Simulation summary

CaMgSeS (Amm2), -1.2% uniaxial strain along [010] by HSE → d_max from Ca to its first coordination shell 3.049 Å, mean lateral strain ε_lat 0.271 %
rhombohedral Ta2V3Mn (R-3m, No. 166) by r²SCAN → electronic DOS in a window of about ±0.2 eV centered on the Fermi energy 0.409 states/eV per atom
monoclinic Ag3Sb11 (Cm, No. 8) by DFT-LDA (remark: doubtful: it includes the strain energy of another functional's geometry) → formation energy per atom 0.20 eV/atom
trigonal Ti2SSe2Te (P3m1, No. 156) by rVV10 → formation energy per atom -1.07 eV/atom
rhombohedral Al4AsSb3 (R3m, No. 160), same cell size and shape as Ga4AsSb3 by HSEsol+SOC → calculated bandgap energy 0.86 eV
cubic Ti4BN3 (Pm-3m, No. 221) by HSE → min. optical phonon freq. at Γ (imag. as negative) 284.2 1/cm
LuCoBN (P4/nmm) by GGA-PBEsol → mean atomic volume 10.5 Å³/atom
orthorhombic YIn2AlN4 (Pmm2, No. 25) by GGA-PBEsol → bulk modulus B 136 GPa
tetragonal TiAgZnIn (P4mm, No. 99) by GAM → calculated bandgap energy 0.00 eV
hexagonal AgCuAl2O4 (P-6m2, No. 187) by GGA-PBEsol → formation energy per atom -2.07 eV/atom
trigonal In6N3PAs2 (P31m, No. 157), at 4 gigapascals by GGA-PBEsol → electronic DOS in a window of about ±0.4 eV centered on the Fermi energy 0.151 states/eV per atom
orthorhombic TiW3B4 (Pmm2, No. 25) by r²SCAN → electronic DOS in a window of about ±0.2 eV centered on the Fermi energy 0.324 states/eV per atom
tetragonal BaZn2InSn (I-4m2, No. 119), same cell size and shape as BaAu2InSn by r²SCAN → ρλ along the c-axis 32.72 10⁻¹⁶ Ω m²
tetragonal Rb2NaNbO4 (I-42m, No. 121) by HSE → min. optical phonon freq. at Γ (imag. as negative) 67.42 1/cm
hexagonal CaNiCuSi (P63mc, No. 186) by GGA-PBEsol → bulk modulus B 82 GPa
rhombohedral Cd2Au3Si (R-3m, No. 166) by GGA-PBEsol → electronic DOS in a window of about ±0.2 eV centered on the Fermi energy 0.333 states/eV per atom